{"formula": "w-Al0.67Sc0.33N(0001) capacitor (Pt(111) electrodes, shorted, V = 0)", "case": "t = 8 cation planes, chain-ordered alloy with zigzag chains of the less abundant cation, fcc Pt lattice-matched to the film by strain, abrupt single-domain model, 1 ML W replacing the outermost electrode plane at the top interface, P away from the top interface", "xc": "RPBE on r²SCAN+rVV10 geometries", "remark": "the same calculation in HSE06 missed its lab check", "electron barrier (interface that the polarization points away from) [eV]": 0.58, "electron barrier (interface that the polarization points toward) [eV]": 2.05, "hole barrier (interface that the polarization points away from) [eV]": 2.49, "hole barrier (interface that the polarization points toward) [eV]": 1.02}
{"formula": "ferroelectric o-phase (Pca21) Hf0.5Zr0.5O2 (001) layer between two grounded N-terminated TiN (111) contacts", "case": "film of 8 cation layers, ordered alloy, rock-salt TiN strained to the film lattice, abrupt monodomain model, polarization zero in cubic fluorite, O deficit of 1/2 per outermost cation at the top interface, polarization pointing away from the top interface", "xc": "LDA on r²SCAN+rVV10 geometries", "remark": "the same calculation in HSE06 missed its lab check", "electron barrier (interface that the polarization points away from) [eV]": 2.14, "electron barrier (interface that the polarization points toward) [eV]": 3.87, "hole barrier (interface that the polarization points away from) [eV]": 1.92, "hole barrier (interface that the polarization points toward) [eV]": 0.19}
{"formula": "orthorhombic (Pca2_1) Hf0.5Zr0.5O2(001) ferroelectric capacitor with Mo(110) electrodes at zero bias", "case": "8 cation planes thick, ordered alloy, bcc Mo strained to fit the film, abrupt single-domain model, polarization counted from cubic fluorite, with Mo in place of all the outermost cations and 1 O added for each outermost cation at its top interface, polarized toward the top interface", "xc": "TASK on r²SCAN+rVV10 geometries", "remark": "the same calculation in HSE06 missed its lab check", "electron barrier (interface that the polarization points away from) [eV]": 2.00, "electron barrier (interface that the polarization points toward) [eV]": 2.82, "hole barrier (interface that the polarization points away from) [eV]": 3.36, "hole barrier (interface that the polarization points toward) [eV]": 2.54}
{"formula": "ferroelectric o-phase (Pca21) Hf0.5Zr0.5O2 (001) layer between two grounded Ta-terminated TaN (111) contacts", "case": "ordered-alloy film of 8 cation layers, rocksalt TaN strained to the film lattice, monodomain with sharp interfaces, P relative to cubic fluorite, 1/2 F added per outermost cation at the top interface, P directed toward the top electrode", "xc": "RPBE on r²SCAN+rVV10 geometries", "remark": "the same calculation in HSE06 missed its lab check; an electrode reconstructed", "electron barrier (interface that the polarization points away from) [eV]": 0.88, "electron barrier (interface that the polarization points toward) [eV]": 0.73, "hole barrier (interface that the polarization points away from) [eV]": 3.29, "hole barrier (interface that the polarization points toward) [eV]": 3.43}